Calculated properties

(110) orthorhombic BaZn₂Si₂O₇ surface (space group Cmcm, No. 63), terminated by 2 O over Si, from the bulk band edges
functional: HSE06
electron affinity: 2.71 eV

(110) monoclinic Ce₃Si₂S₈Br surface (space group C2/c, No. 15), terminated by half a plane of Br over Ce, from the bulk band edges
functional: r²SCAN
electron affinity: 4.35 eV

(001) monoclinic Sr₂GdRuO₆ surface (space group P2₁/c, No. 14), terminated by 2 O over GdRu, from the bulk band edges
functional: HSE06
electron affinity: 3.31 eV

(112̄0) trigonal ScTiSbO₆ surface (space group P3̄1c, No. 163), terminated by 2 O over O, from the bulk band edges
functional: r²SCAN
electron affinity: 4.56 eV

(102̄) monoclinic Li₂ZnSiO₄ surface (space group P2₁/c, No. 14), terminated by Li over O, from the bulk band edges
functional: r²SCAN
electron affinity: 1.57 eV

(0001) trigonal Na₃InCl₆ surface (space group P3̄1c, No. 163), terminated by Na over 3 Cl, from the bulk band edges
functional: HSE06
electron affinity: 4.41 eV

(111) cubic TaRuSb surface (space group F4̄3m, No. 216), terminated by Ta over Ru, from the bulk band edges
functional: r²SCAN
electron affinity: 3.28 eV

(110) olivine-type Ca₂GeS₄ surface, terminated by S over S, from the bulk band edges
functional: HSE06
electron affinity: 3.65 eV

(101̄4) calcite-type CrBO₃ surface, terminated by O over CrBO, from the bulk band edges
functional: HSE06
electron affinity: 3.62 eV

(201) beta-LaS₂ surface, terminated by S over S and 2 S, from the bulk band edges
functional: r²SCAN
electron affinity: 3.91 eV

Ni-diopside (CaNiSi₂O₆), (110)-oriented surface, terminated by O over Ni, from the bulk band edges
functional: HSE06
electron affinity: 2.15 eV

(111) cubic LaNiSb surface (space group F4̄3m, No. 216), terminated by Sb over Ni, from the bulk band edges
functional: r²SCAN
electron affinity: 4.77 eV

(110) sulvanite-type Cu₃VTe₄ surface, terminated by half a plane of Cu₂Te₂ over CuVTe₂, from the bulk band edges
functional: r2SCAN+rVV10
electron affinity: 3.74 eV

(101̄1) trigonal AgScS₂ surface (space group P3̄m1, No. 164), terminated by half a plane of Ag over S, from the bulk band edges
functional: r²SCAN
electron affinity: 4.42 eV

(110) orthorhombic VO₂ surface (space group Pca2₁, No. 29), terminated by O over V, from the bulk band edges
functional: r2SCAN+U
electron affinity: 5.00 eV

(011̄20) rhombohedral MgCd₄Se₅ surface (space group R3m, No. 160), terminated by MgCd₄Se₅ over MgCd₄Se₅, from the bulk band edges
functional: r2SCAN+rVV10
electron affinity: 4.72 eV

(001) double perovskite Sr₂ScNbO₆ surface (space group P2₁/c, No. 14), terminated by Sr₂O₂ over 2 O, from the bulk band edges
functional: r²SCAN
electron affinity: 0.77 eV

(112̄0) rhombohedral CdIn₄As₄S surface (space group R3m, No. 160), terminated by CdIn₄As₄S over CdIn₄As₄S, from the bulk band edges
functional: r2SCAN+rVV10
electron affinity: 4.89 eV

(100) monoclinic Hf₃N₄ surface (space group C2/m, No. 12), terminated by half a plane of Hf over N, from the bulk band edges
functional: HSE06
electron affinity: 0.76 eV

(011) orthorhombic CaMgB₁₄ surface (space group Imma, No. 74), terminated by CaB₂ over 2 B, from the bulk band edges
functional: r²SCAN
electron affinity: 3.56 eV

Ta2VO6 (space group P42/mnm), (110) surface, ending in 2 O over O, from the bulk band edges
functional: r2SCAN+U
electron affinity: 4.43 eV

Ba2MgTeO6 (space group Fm-3m), (111) surface, ending in half a plane of Mg over BaO3, from the bulk band edges
functional: r²SCAN
electron affinity: 1.41 eV

(111) monoclinic BaSrCa₂Te₄ surface (space group P2/m, No. 10), terminated by BaSrCa₂Te₄ over BaSrCa₂Te₄, from the bulk band edges
functional: r2SCAN+rVV10
electron affinity: 2.75 eV

(100) trirutile CoTa₂O₆ surface, terminated by 3 O over CoTa₂, from the bulk band edges
functional: r2SCAN+U
electron affinity: 4.95 eV